{"compound": "FeCo3Ga2", "space_group": "P4/mmm", "system": "Cu substituting for Fe, 1 in 4", "method": "PBEsol", "ΔE_sub [eV]": 0.62}
{"compound": "tetragonal Ag10Zn2AsP", "space_group": "I4/mmm, no. 139", "method": "BEEF-vdW", "volume [A^3/atom]": 19.2}